First-principles data

According to r2SCAN+rVV10//rev-vdW-DF2, MoO2I(ads) on the mixed Mo–Si termination of tetragonal MoSi2(110) (remark: the same calculation in rev-vdW-DF2 missed its lab check) has a ΔE_ads (negative for stable adsorption) of -5.00 eV and a formation energy w.r.t. Mo(s) + HI(g) + H2O(g) + H2(g) of -3.10 eV.
According to rev-vdW-DF2, Ni(CO)4* on Si-terminated NiSi2(111) precovered with 15.6 Si*/nm² (1.15 nm² cell) (remark: this method missed its lab check on clean surfaces) has a ΔE_ads (negative for stable adsorption) of -0.31 eV and an E_ads − E_ads(clean surface), positive if weaker of 0.06 eV.
At the rev-vdW-DF2 level, CH3CH2I adsorbed on Rh(111) with a precoverage of 3.0 PF3 nm⁻² (1.01 nm² cell) (remark: this method missed its lab check on clean surfaces) shows a ΔE_ads (negative for stable adsorption) of -1.43 eV and an E_ads − E_ads(clean surface), positive if weaker of -0.09 eV.
According to optB88-vdW//rev-vdW-DF2, SiF4 on Pt(111) (remark: the same calculation in rev-vdW-DF2 missed its lab check) has a ΔE_ads (negative for stable adsorption) of -0.30 eV and a formation energy taking HF(g), SiH4(g) and H2(g) as reference states of -5.66 eV.
At the rev-vdW-DF2 level, HCOOH adsorbed on Mo(321) with a precoverage of 3.0 (CH3)3CN nm⁻² (1.67 nm² cell) (remark: this method missed its lab check on clean surfaces; the layer rearranges into a lower form than its reference; the search may have missed a lower arrangement of the layer) shows a ΔE_ads (negative for stable adsorption) of -1.41 eV.
At the r2SCAN+rVV10//rev-vdW-DF2 level, Si3H8 on Si-terminated Mo3Si(110) with 3.7 preadsorbed PF3 per nm² (1.35 nm² cell) (remark: the same calculation in rev-vdW-DF2 missed its lab check on clean surfaces; the layer rearranges into a higher form than its reference, and a lower one may exist) shows a ΔE_ads (negative for stable adsorption) of -1.57 eV.
According to RPBE//rev-vdW-DF2, the Si2Cl6 adsorbate on the CoSi(100) slab with mixed Co–Si termination and a pre-existing Co adlayer of 20.5 atoms/nm² (1.17 nm² cell) (remark: the same calculation in rev-vdW-DF2 missed its lab check on clean surfaces; it may split as it lands) has a ΔE_ads (negative for stable adsorption) of 0.92 eV.
At the r2SCAN+rVV10 in VASP level, acetylacetone (enol) adsorbed on fluorinated hexagonal La2O3(0001), with 15.0 F per nm² (coverage 0.83 per nm², intact) (remark: not checked against measurements; one of several forms of this termination; the surface is metastable, as it has a lower form) shows a binding energy to the surface (negative if bound) of -1.25 eV.
At the RPBE-D3//r2SCAN+rVV10 level, HCOOH on GaN(0001), top Ga atoms three-quarters NH2-terminated and one-quarter NH3-terminated (coverage 0.95 per nm², intact) (remark: not checked against measurements; the slab has an unscreened polarization field; at best metastable, as a reacted form is lower in r2SCAN+rVV10) shows a binding energy to the surface (negative if bound) of -0.56 eV.
According to ωB97M-V//r2SCAN+rVV10, SiF4 on the fluorinated (111) surface of bixbyite Y2O3 carrying 3.1 bridging F atoms per nm² (coverage 0.52 per nm², intact) (remark: not checked against measurements) has a binding energy to the surface (negative if bound) of -2.24 eV.
According to HSE06-D3//r2SCAN+rVV10, SiHCl3 adsorbed on a free monolayer of h-BN (coverage 0.74 per nm², intact) (remark: not checked against measurements) has a binding energy to the surface (negative if bound) of -0.43 eV.
According to ωB97M-V//r2SCAN+rVV10, SiMe3(NMe2) adsorbed on 4H-SiC(000-1), with one H on each top C atom (coverage 1.02 per nm², intact) (remark: not checked against measurements) has a binding energy to the surface (negative if bound) of -0.62 eV.
According to HSE06-D3//r2SCAN+rVV10, SiHMe3 adsorbed on hydroxylated wurtzite ZnO(10-10), with 3.0 terminal OH, 3.0 bridging OH and 3.0 H2O per nm² (coverage 0.75 per nm², intact) (remark: not checked against measurements) has a binding energy to the surface (negative if bound) of -0.54 eV.
At the optB88-vdW//rev-vdW-DF2 level, SiCl4 adsorbed on (112)-oriented, Si-terminated tetragonal WSi2 after prior adsorption of 4.8 Cl atoms/nm² (1.24 nm² cell) (remark: the same calculation in rev-vdW-DF2 missed its lab check on clean surfaces) shows a ΔE_ads (negative for stable adsorption) of -0.37 eV and an E_ads − E_ads(clean surface), positive if weaker of 0.15 eV.
At the rev-vdW-DF2//r2SCAN+rVV10 level, O3 on a free-standing MoSe2 monolayer (coverage 0.66 per nm², intact) (remark: not checked against measurements; the gap nearly closes, so it's sensitive to the cell and method) shows a binding energy to the surface (negative if bound) of -0.32 eV.
According to rev-vdW-DF2//r2SCAN+rVV10, Ru(EtCp)2 adsorbed on fluorinated monoclinic HfO2(001), with 7.6 bridging F per nm² (coverage 0.95 per nm², intact) (remark: not checked against measurements; one of several forms of this termination; the surface is metastable, as it has a lower form) has a binding energy to the surface (negative if bound) of -0.80 eV.
According to rev-vdW-DF2, Ti(CH3)2Cp2 adsorbed on Si-terminated C54-TiSi2(111) precovered with 5.5 I per nm² (1.82 nm² cell) (remark: this method missed its lab check on clean surfaces; the surface itself rearranges) has a ΔE_ads (negative for stable adsorption) of -0.57 eV and an E_ads − E_ads(clean surface), positive if weaker of 0.11 eV.
At the rev-vdW-DF2 level, Ru(C6H6)(chd) adsorbed on Ru(10-15) precovered with 5.9 O per nm² (1.69 nm² cell, chd: 1,3-cyclohexadiene) (remark: this method missed its lab check on clean surfaces; the layer rearranges into a higher form than its reference, and a lower one may exist; an adsorbate's ring lies on the surface, and has nearly left its metal; the search may have missed a lower arrangement of the layer) shows a ΔE_ads (negative for stable adsorption) of -3.24 eV.
According to rev-vdW-DF2, atomic chlorine adsorbed on the Si-terminated (111) surface of CoSi2 with 3.6 preadsorbed CO per nm² (1.12 nm² cell) (remark: this method missed its lab check on clean surfaces) has a ΔE_ads (negative for stable adsorption) of -3.25 eV and an E_ads − E_ads(clean surface), positive if weaker of -0.03 eV.
According to HSE06-D3//r2SCAN+rVV10, Ti(NMe2)4 adsorbed on bare Si0.5Ge0.5(100), with buckled dimers (p(2×2)) (coverage 0.82 per nm², intact) (remark: the same calculation in r2SCAN+rVV10 missed its lab check; partly dissociated, with a bond stretched by over 18%; one random arrangement of the alloy) has a binding energy to the surface (negative if bound) of -3.34 eV.
According to RPBE-D3//r2SCAN+rVV10, CF4 on the rutile SnO2(110) facet, hydroxylated with 4.7 terminal and 4.7 bridging OH per nm² (coverage 0.78 per nm², intact) (remark: not checked against measurements; depends on the slab's thickness) has a binding energy to the surface (negative if bound) of -0.14 eV.
According to rev-vdW-DF2//r2SCAN+rVV10, W(CO)6 adsorbed on Si(100)-(2×1), with one F on each dimer atom (coverage 0.85 per nm², intact) (remark: not checked against measurements) has a binding energy to the surface (negative if bound) of -0.51 eV.
At the RPBE//rev-vdW-DF2 level, Al(CH3)2Cl on Al-terminated θ-CuAl2(001) at a dmap precoverage of 2.2 per nm² (1.83 nm² cell, dmap: 1-dimethylamino-2-propoxide) (remark: the same calculation in rev-vdW-DF2 missed its lab check on clean surfaces; the surface itself rearranges) shows a ΔE_ads (negative for stable adsorption) of -0.41 eV.
At the rev-vdW-DF2 level, Hf(CH3)2Cp2 adsorbed on Si-terminated HfSi(210) (axes b < c < a) (remark: this method missed its lab check) shows a ΔE_ads (negative for stable adsorption) of -1.28 eV and a reaction energy of formation from solid hafnium, gaseous CH4 and gaseous H2 of 9.67 eV.
At the rev-vdW-DF2 level, HiPr-amd adsorbed on Al-terminated NiAl(100) (HiPr-amd: N,N'-diisopropylacetamidine) (remark: this method missed its lab check) shows a ΔE_ads (negative for stable adsorption) of -2.76 eV and a formation energy taking CH4(g), NH3(g) and H2(g) as reference states of 3.93 eV.
According to rev-vdW-DF2//r2SCAN+rVV10, SiH3(NiPr2) adsorbed on bare rutile TiO2(110) (coverage 0.87 per nm², intact) (remark: not checked against measurements; depends on the slab's thickness; at best metastable, as a reacted form is lower in r2SCAN+rVV10) has a binding energy to the surface (negative if bound) of -0.88 eV.
At the ωB97M-V//r2SCAN+rVV10 level, acetylacetone (enol) adsorbed on zinc-blende ZnS(110), with one H2S for each top Zn, a third of them split into SH and H (coverage 0.82 per nm², intact) (remark: not checked against measurements) shows a binding energy to the surface (negative if bound) of -0.65 eV.
According to rev-vdW-DF2//r2SCAN+rVV10, Hf(NMe2)4 adsorbed on bare tetragonal SrTiO3(001), SrO-ended (coverage 0.83 per nm², intact) (remark: not checked against measurements; the real surface's reconstruction is left out) has a binding energy to the surface (negative if bound) of -2.50 eV.
At the RPBE//rev-vdW-DF2 level, SiHCl3* on Ni/Si-terminated NiSi(111) bearing 1.9 pre-adsorbed 1-dimethylamino-2-propoxide (dmap) ligands per nm² (1.54 nm² cell, dmap: 1-dimethylamino-2-propoxide) (remark: the same calculation in rev-vdW-DF2 missed its lab check on clean surfaces; the layer has a lower arrangement that the search missed) shows a ΔE_ads (negative for stable adsorption) of 0.28 eV.
At the optB88-vdW//rev-vdW-DF2 level, TiCpCl3 adsorbed on Al-terminated Al3Ti(110) precovered with 7.1 CH3 per nm² (1.4 nm² cell) (remark: the same calculation in rev-vdW-DF2 missed its lab check on clean surfaces; an adsorbed state may be short-lived; the layer has a lower arrangement that the search missed; the layer is metastable) shows a ΔE_ads (negative for stable adsorption) of -0.63 eV.
At the rev-vdW-DF2 level, atomic I on Ir(111) pre-covered by 1,1,1,5,5,5-hexafluoropentane-2,4-dionate at 1.9 per nm² (1.61 nm² cell, hfac: hexafluoroacetylacetonate) (remark: this method missed its lab check on clean surfaces) shows a ΔE_ads (negative for stable adsorption) of -3.03 eV.
At the r2SCAN+rVV10//rev-vdW-DF2 level, Al(N(CH3)2)2Cl adsorbed on Al-terminated Ni2Al3(10-11) (remark: the same calculation in rev-vdW-DF2 missed its lab check) shows a ΔE_ads (negative for stable adsorption) of -3.58 eV and an E_form (ref. Al(s), CH4(g), NH3(g), HCl(g), H2(g)) of -0.94 eV.